Calculated properties

At the HSEsol level, the (010) surface plane of BaCaZn (C2/m, #12) (8.9 Å film) shows a calculated VBM–CBM gap of 0.00 eV.
At the r2SCAN+SOC level, Sc on the Ta site (site 2 of 3) in TiTa5Al2C4 (P-3m1, #164) (1 in 20) shows a N(E) within ~0.4 eV of EF of 0.278 states/eV per atom.
According to r2SCAN+rVV10, the (010) surface plane of Sc2Ga3AlN6 (Cmmm, #65) (12.8 Å film) (remark: doubtful: it includes the strain energy of another functional's geometry) has a specific surface energy of 1.16 J/m^2.
According to r2SCAN+D3(BJ), Se substituting for Mo in 3R-MoS2 (R3m) (1 in 12) has an a-axis length of 3.214 Å, a lattice constant c of 18.27 Å, an average distance from the impurity site to the 6 nearest atoms of 2.504 Å and a relative change in mean atomic volume of 1.830 %.
According to r2SCAN+SOC, the (11-20) surface plane of CsZnInCl6 (P312, #149) (6.5 Å film) (remark: doubtful: it includes the strain energy of another functional's geometry) has a specific surface energy of 0.09 J/m^2.
At the PET-OMat-S (machine-learned potential) level, Si on the Sb site in ordered AlAs0.5Sb0.5 (C2/m, #12) (1 in 18) shows a substitution energy of 0.59 eV.
According to rVV10, a freestanding sheet of LiZnCl3 (Cmc2_1, #36) (2 layers) has an E_vac − E_CBM of 3.73 eV.
According to HSE06, the (0001) surface of Pt8Ag (P-31m) (6.8 Å film) (remark: doubtful: it includes the strain energy of another functional's geometry) has a specific surface energy of 1.63 J/m^2.
According to rVV10, a freestanding sheet of TeSe2 (C2, #5) (2 layers) has an electron effective mass m* of 0.36 m₀.
At the HSE06 level, the (0001) surface of Ta2Nb5 (R-3m) (13.3 Å film) shows a workfunction of 3.86 eV.
According to r2SCAN, BaCo6As4 (I4/mmm, #139) has a N(E) within ~0.4 eV of EF of 0.613 states/eV per atom, a VRH shear modulus G of 65.38 GPa, a Young's modulus (Voigt–Reuss–Hill average) of 166.2 GPa, an elastic constant C11 of 222.5 GPa, an elastic constant C12 of 87.12 GPa and an elastic constant C13 of 80.61 GPa.
According to BLYP, Na2ScSbS4 (P2/m, #10) has a mean atomic volume of 23.3 Å^3/atom.
According to r2SCAN, P substituting for N in CrNbCN (P4/mmm) (1 in 8) has a substitution energy of 2.57 eV.
According to r2SCAN, Ir on the W site in WO3 (P-42_1m, #113) (1 in 8) has a substitution energy of 7.76 eV.
According to r2SCAN, the (110) surface plane of TaN (I4_1md, #109) (9.2 Å film) has an E_vac − E_CBM of 2.64 eV.
At the r2SCAN level, Ti on the Au site in purple plague (AuAl2) (Fm-3m, #225) (1 in 8) shows a N(E) within ~0.4 eV of EF of 0.336 states/eV per atom.
According to PBEsol, HfMn4Al (F-43m, #216) has an a-axis length of 6.713 Å.
At the rigid-ion Morse (force field) level, the (010) surface plane of SrZrO3 (C2/c, #15) (10.0 Å film) shows a specific surface energy of 1.41 J/m^2.
According to PBEsol+DMFT, Zn on the Rh site in MnRhCoGe (F-43m, #216) (1 in 8) has a largest persistent d-electron local moment in the paramagnet of 3.626 Bohr magnetons and a largest unscreened (instantaneous) d-shell local moment of 3.769 Bohr magnetons.
At the HISS level, the (100) surface plane of Zr4NiCu (I422, #97) (13.1 Å film) shows a workfunction of 3.10 eV.
At the PBEsol level, P on the As site in SrPdCuAsSb (Cmme, #67) (1 in 6) shows an a-axis length of 6.346 Å, a b-axis lattice constant of 6.366 Å, a lattice constant c of 10.07 Å, an average distance from the impurity site to the 4 nearest atoms of 2.378 Å and a relative change in mean atomic volume of -0.765 %.
According to PBEsol, Pd6CuAl2 (Fmmm, #69) has a Debye temperature (elastic) of 349.4 K.
At the HSE06 level, the (110) surface plane of Au4Si (I-42m, #121) (15.9 Å film) shows a N(E) within ~0.2 eV of EF of 0.102 states/eV per atom.
According to LDA, a neutral Au-site vacancy in ScAu4 (C2/m, #12) (30-atom cell) (remark: doubtful: the average over energy may be far from the value at the Fermi level itself, and can even change the other way) has a N(E) within ~0.4 eV of EF of 0.328 states/eV per atom.
According to LDA, the (110) surface plane of PbO2 (C2/m, #12) (8.8 Å film) has an ionization potential (IP) of 6.90 eV.
At the PET-OMAD-S (machine-learned potential) level, TiW3 (Fm-3m, #225) shows a mean atomic volume of 15.5 Å^3/atom.
At the r2SCAN level, Mo on the Fe site in Mn3Fe2Ge3 (P6_3/mcm, #193) (1 in 8) shows a substitution energy of 0.02 eV.
According to PBEsol, Cd4ZnS4Te (Imm2, #44) has a K0 of 59 GPa.
According to PBEsol+D3(BJ), the (010) surface of Ag2SiTe3 (Imm2) (19.4 Å film) has a workfunction of 4.72 eV.
At the PET-OMat-S (machine-learned potential) level, the (100) surface of SrS3 (Aea2) (10.1 Å film) shows a specific surface energy of 0.25 J/m^2.
At the HSE06 level, the (100) surface plane of La3Al2Sn2 (Immm, #71) (11.0 Å film) (remark: doubtful: it includes the strain energy of another functional's geometry) shows a specific surface energy of 1.05 J/m^2.
At the HSE06 level, Ga substituting for Si (site 1 of 2) in Ge3Si2C (P3m1) (1 in 18) (remark: doubtful: it includes the strain energy of another functional's geometry) shows a substitution energy of 0.32 eV.